Q: What does r²SCAN+rVV10 give for the point defect Mo_{As} (6-fold site) in monoclinic As2Te3 (8.33% Mo substitution)?
A: The a is 14.56 Å, the cell parameter along the b axis is 4.029 Å, the lattice parameter c is 10.01 Å, the avg. dopant–NN distance (6 neighbors) is 2.807 Å and the relative change in volume per atom is -0.141 %.

Task: estimate the r²SCAN result for rhombohedral MgAg3In3 (R-3).
Answer: a 8.018 Å, lattice parameter c 16.73 Å, calculated density 7.406 g/cc, ⟨dNN⟩ 2.788 Å and shortest nearest-neighbor distance 2.782 Å

Task: estimate the HSE result for monoclinic Mg2ZnS3 (Cc).
Answer: a 6.837 Å, cell parameter along the b axis 11.86 Å and lattice parameter c 6.830 Å

Q: What does r²SCAN give for tetragonal Yb2Pd2In (P4/mbm)?
A: The a is 7.497 Å and the lattice parameter c is 3.872 Å.

Experiment gives CoFe (Pm-3m) a = 2.856 Å (wairauite) and a density of 8.23 g/cm³ (wairauite, calculated from X-ray cell).
Task: estimate the GGA-PBEsol result for CoFe (Pm-3m).
Answer: a 2.797 Å, calculated density 8.707 g/cc, ⟨dNN⟩ 2.423 Å and shortest nearest-neighbor distance 2.423 Å

Task: estimate the r²SCAN result for Ta substituting for Hf in Hf2Pt2AlSb (Fdd2) (1 in 8).
Answer: a 8.839 Å, cell parameter along the b axis 8.845 Å, lattice parameter c 12.51 Å, avg. dopant–NN distance (10 neighbors) 2.939 Å and relative change in volume per atom -0.607 %

Q: What does r²SCAN give for the point defect Ga_{Al} in monoclinic H6AlO4I (C2/c) (sublattice concentration 1/4)?
A: The a is 9.602 Å, the lattice parameter c is 5.245 Å, the avg. dopant–NN distance (6 neighbors) is 1.968 Å and the relative change in volume per atom is 1.321 %.

Task: estimate the GGA-PBEsol result for the point defect Ti_{Mo} in powellite (CaMoO4) (sublattice concentration 1/8).
Answer: a 5.202 Å, lattice parameter c 11.31 Å, avg. dopant–NN distance (4 neighbors) 1.830 Å and relative change in volume per atom -0.101 %